Simulation summary

rev-vdW-DF2 predicts that AlGa3SeTe3 [No. 8] (+1% isotropic strain within the (001) plane) has a cell volume per atom of 29.7 Å³ per atom.
PBEsol+DMFT gives the V-Cu compound VCu5 [No. 65] (keeping the VIr5 lattice) a maximum long-time d-shell magnetic moment in the paramagnetic phase of 3.015 μ_B and a maximum short-time (τ = 0) d-shell moment of 3.273 μ_B.
MACE-MPA-0 (machine-learned potential) gives the magnesium indium gallium telluride MgInGaTe4 [No. 82] (remark: without LO-TO splitting) a highest Γ-point phonon frequency of 235 cm⁻¹.
PET-OMat-S (machine-learned potential) gives Al2Hf6NP [No. 12] a shear modulus (VRH average) of 67.53 GPa, a VRH Young's modulus of 172.7 GPa, a Poisson's ratio from the Hill-averaged bulk and shear moduli of 0.278, an aggregate compressional wave velocity VP of 4.557 km/s, an aggregate shear-wave velocity VS of 2.525 km/s and an elastic-constant Debye temperature TD of 317.6 K.
DFT-HSE06 predicts that IrSbP [P21/c] (+1.6% biaxial strain in the (001) plane) has an a-axis length of 6.301 Å, a unit cell dimension b of 6.260 Å, a unit cell dimension c of 6.206 Å, a crystal density of 10.18 g cm⁻³, a mean nearest-neighbour distance of 2.428 Å and a shortest Ir–neighbor distance in the first coordination shell of 2.360 Å.
DFT-PBEsol gives scandium sesquisulfide [No. 70] (+2.4% isotropic strain within the (001) plane) (remark: doubtful) an average electron effective mass of 0.45 mₑ.
DFT-HSE06 predicts that SrPtH4 [Immm] (+3.38% shear strain between [001] and [100]) has a mean nearest-neighbour distance of 1.811 Å, a shortest Sr–neighbor distance in the first coordination shell of 2.682 Å and a longest Sr–X distance (X = first-shell neighbor) of 2.778 Å.
MACE-MPA-0 (machine-learned potential) predicts that Cu4Sb6N12O [I-43m] has a cell volume per atom of 15.9 Å³ per atom.
DFT-PBEsol predicts that the zinc indium antimonide Zn2InSb2 [No. 139] (-2.4% isotropic strain within the (110) plane) has a cell volume per atom of 23.4 Å³ per atom.
r2SCAN+D3(BJ) predicts that C6H12S2 [No. 2] has a ΔEf of -0.16 eV/atom.
DFT-r2SCAN gives neptunium(III) bromide [No. 176] a maximum spin magnetic moment on a single atom of 3.978 μ_B.
DFT-PBEsol predicts that Mg3STe2 [No. 44] has a cell volume per atom of 29.3 Å³ per atom.